formula & symmetry & theory & result \\
\hline
trigonal TiAgLiF$_{6}$ & P-31c & r2SCAN & effective mass of electrons in the (001) plane 31 mₑ; effective electron mass in the c direction 13 mₑ \\
BiTeO4 & C2 & r2SCAN & m$_{e}$* (13° from [100]) 0.45 mₑ; electron effective mass at 13° from c* 1.4 mₑ; m$_{e}$*[010] 1.9 mₑ \\
monoclinic Bi$_{4}$Pb$_{7}$Se$_{13}$ & C2/m & r2SCAN+rVV10 & m$_{e}$*[010] 0.11 mₑ; electron effective mass along [100] 0.16 mₑ; effective mass of electrons along the ab-plane normal 26 mₑ \\
monoclinic C$_{6}$H$_{8}$Cl$_{4}$N$_{4}$Pt & C2/c & r2SCAN+rVV10 & electron effective mass along [100] 0.75 mₑ; m$_{e}$*[010] 27 mₑ \\
tetragonal NdNaO$_{2}$ & I4$_{1}$/amd & r2SCAN & effective mass of electrons in the (001) plane 0.47 mₑ; effective electron mass in the c direction 0.34 mₑ \\
Ca3CdSe4 & P4/mmm & r2SCAN+rVV10 & effective mass of electrons in the (001) plane 0.26 mₑ; effective electron mass in the c direction 0.23 mₑ \\
monoclinic ThSrCs$_{2}$O$_{4}$ & P2/m & r2SCAN & m$_{e}$*[010] 0.37 mₑ; CB effective mass m$_{e}$* at 12° from the a* direction 0.61 mₑ; electron effective mass at 12° from the c axis 0.99 mₑ \\
monoclinic Ga$_{2}$InKI$_{4}$ & P2/m & r2SCAN+rVV10 & effective electron mass m*$_{e}$ (∥ [101]) 0.22 mₑ; m$_{e}$*[010] 0.24 mₑ; effective electron mass m*$_{e}$ (∥ [10−1]) 0.78 mₑ \\
weberite-type U$_{2}$Ba$_{2}$O$_{7}$ & - & r2SCAN+U & electron effective mass along [100] 1.1 mₑ; m$_{e}$*[010] 9.0 mₑ; effective electron mass in the c direction 16 mₑ \\
C28H26N4NiS4 & P-1 & r2SCAN+rVV10 & electron effective mass at 20° from [111] 10 mₑ; electron effective mass at 21° from [11−1] 24 mₑ \\
orthorhombic AgLi$_{2}$Br$_{3}$ & Imm2 & r2SCAN+rVV10 & electron effective mass along [100] 0.40 mₑ; m$_{e}$*[010] 0.40 mₑ; effective electron mass in the c direction 0.41 mₑ \\
orthorhombic La$_{3}$O$_{4}$Br & Cmcm & r2SCAN & electron effective mass along [100] 0.49 mₑ; effective electron mass in the c direction 0.81 mₑ; m$_{e}$*[010] 1.0 mₑ \\